LAK on r2SCAN geometries predicts that an O atom (bonded to 2 In and 2 Zn; 2.47 Å from the defect) at interstitial H (charge -1; as H on metal; nearest metals Ga at 1.6 Å, Zn at 2.3 Å, Zn at 2.5 Å, In at 3.1 Å and Ga at 3.1 Å) in amorphous InGaZnO4 (cooled at 270 K/ps) (remark: such values missed their lab check; a learned potential made the glass; usually not the lowest form at this charge) has a nuclear quadrupole coupling constant C_Q of ¹⁷O of -1.91 MHz.

r2SCAN predicts that an O atom (bonded to 2 In and 2 Zn; 3.48 Å from the defect) at an O vacancy holding one H (charge +1; as H on metal; the missing O was bonded to 3 In; nearest metals In at 2.0 Å, In at 2.5 Å, Zn at 2.8 Å, In at 2.9 Å and In at 3.3 Å) in amorphous phase of In-Ga-Zn-O with 4:2:3 cation stoichiometry (remark: such values missed their lab check; a learned potential made the glass) has a nuclear quadrupole coupling constant C_Q of ¹⁷O of 2.15 MHz and an electric field gradient asymmetry parameter of 0.61.